DFT results

| Compound | System | Method | Remark | Theoretical intrinsic coercivity from the steepest slope of the polarization-reversal path, forward [MV/cm] | Intrinsic Ec from the steepest slope of the path (backward) [MV/cm] |
|---|---|---|---|---|---|
| polar orthorhombic (Pca21) Hf0.5Zr0.5O2 with In on 3.12% of the cation sites and Ta on 3.12% of the cation sites | stress-free, one quasi-random Hf15Zr15InTaO64 cell, uniform polarization reversal through the tetragonal structure | PBEsol | the same calculation in r2SCAN+rVV10 missed its lab check; real films switch at far lower fields | 14.4 | 14.4 |
| polar orthorhombic (Pca21) ZrO2 with Sc on 3.12% of the cation sites and Ta on 3.12% of the cation sites | stress-free, one quasi-random Zr30ScTaO64 cell, uniform polarization reversal with the polar and spacer layers swapping roles | r²SCAN+rVV10 | this method missed its lab check; another path to the same state is lower; real films switch at far lower fields | 15.0 | 14.8 |
| germanium-doped ZrO₂ in the polar Pca2_1 phase, Ge on 6.25% of cation sites | 0% biaxially strained (001) film, disorder represented by a single Zr₃₀Ge₂O₆₄ SQS, concerted polarization flip via Pbcm as the oxygens pass between cations from one side of their plane to the other | PBEsol | the same calculation in r2SCAN+rVV10 missed its lab check; real films switch at far lower fields | 17.2 | 17.2 |
| charge-compensated Al/Ge co-doped polar orthorhombic ZrO₂ (Pca2_1) with Al on 6.25% and Ge on 3.12% of cation sites and vacancies on 1.56% of O sites | zero external stress, single Zr₂₉Al₂GeO₆₃ SQS cell, concerted ferroelectric switching by O migration across the cation layers via Pbcm | r2SCAN | the same calculation in r2SCAN+rVV10 missed its lab check; the polar phase is strongly distorted; real films switch at far lower fields | 15.8 | 14.2 |
| Hf₀.₅Zr₀.₅O₂ in the polar orthorhombic Pca2_1 structure with Mo replacing 12.5% of the cations and 6.25% of the cation sites left empty for charge compensation | zero external stress, single Zr₁₄Hf₁₂Mo₄O₆₄ SQS cell, concerted ferroelectric switching by O migration across the cation layers via Pbcm | LDA | the same calculation in r2SCAN+rVV10 missed its lab check; real films switch at far lower fields | 27.8 | 27.4 |
| polar orthorhombic (Pca21) ZrO2 with Sc on 6.25% of the cation sites and compensating vacancies on 1.56% of the O sites | (001) film at +1% biaxial strain, one quasi-random Zr30Sc2O63 cell, uniform polarization reversal with oxygen crossing the cation planes, through Pbcm | r²SCAN+rVV10 | this method missed its lab check; real films switch at far lower fields | 14.7 | 14.4 |
| wurtzite GaN with Mg on 25% of the cation sites and Hf on 25% of the cation sites | stress-free, one quasi-random Ga24Mg12Hf12N48 cell, uniform polarization reversal through the layered hexagonal structure | LDA | the same calculation in r2SCAN+rVV10 missed its lab check; real films switch at far lower fields | 10.0 | 11.2 |
| wurtzite AlN with 8.33% Ca and 8.33% Si on the cation sublattice | (0001)-oriented film at +3% epitaxial strain, biaxial, one Al₄₀Ca₄Si₄N₄₈ special quasirandom structure, uniform switching through the hexagonal layered (h-BN-type) phase | r2SCAN | the same calculation in r2SCAN+rVV10 missed its lab check; real films switch at far lower fields | 28.3 | 28.5 |
| silicon-doped Hf₀.₅Zr₀.₅O₂ in the polar Pca2_1 phase, Si on 6.25% of cation sites | 0% biaxially strained (111) film, disorder represented by a single Hf₁₅Zr₁₅Si₂O₆₄ SQS, concerted polarization flip via Pbcm as the oxygens pass between cations from one side of their plane to the other | LDA | the same calculation in r2SCAN+rVV10 missed its lab check; real films switch at far lower fields | 17.9 | 23.0 |
| wurtzite GaN with 33.3% In on the cation sublattice | (0001)-oriented film at 0% epitaxial strain, biaxial, one Ga₃₂In₁₆N₄₈ special quasirandom structure, uniform switching through the hexagonal layered (h-BN-type) phase | r²SCAN+rVV10 | this method missed its lab check; real films switch at far lower fields | 40.9 | 41.5 |
| tellurium-doped Hf₀.₅Zr₀.₅O₂ in the polar Pca2_1 phase, Te on 6.25% of cation sites | zero external stress, single Hf₁₅Zr₁₅Te₂O₆₄ SQS cell, concerted ferroelectric switching via tetragonal geometry | r²SCAN+rVV10 | this method missed its lab check; real films switch at far lower fields | 23.2 | 18.4 |
| wurtzite GaN with 12.5% Mg and 12.5% Zr on the cation sublattice | zero stress, one Ga₃₆Mg₆Zr₆N₄₈ SQS supercell, coherent switching path through the planar layered-hexagonal structure | r2SCAN | the same calculation in r2SCAN+rVV10 missed its lab check; real films switch at far lower fields | 25.0 | 26.0 |
| polar orthorhombic (Pca21) ZrO2 with Sr on 3.12% of the cation sites and compensating vacancies on 1.56% of the O sites | (111) film at -1% biaxial strain, one quasi-random Zr31SrO63 cell, uniform polarization reversal with the polar and spacer layers swapping roles | r²SCAN+rVV10 | this method missed its lab check; real films switch at far lower fields | 8.7 | 5.9 |
| polar orthorhombic (Pca21) ZrO2 | (111) film at 0% biaxial strain, uniform polarization reversal with the polar and spacer layers swapping roles | r2SCAN | the same calculation in r2SCAN+rVV10 missed its lab check; real films switch at far lower fields | 10.2 | 10.6 |
| wurtzite GaN with Dy on 25% of the cation sites | stress-free, one quasi-random Ga36Dy12N48 cell, uniform polarization reversal through the layered hexagonal structure | r2SCAN | the same calculation in r2SCAN+rVV10 missed its lab check; real films switch at far lower fields | 28.3 | 26.3 |
| wurtzite GaN with Zn on 6.25% of the cation sites and compensating vacancies on 2.08% of the N sites | stress-free, one quasi-random Ga45Zn3N47 cell, uniform polarization reversal through the layered hexagonal structure | r2SCAN | the same calculation in r2SCAN+rVV10 missed its lab check; real films switch at far lower fields | 41.8 | 41.8 |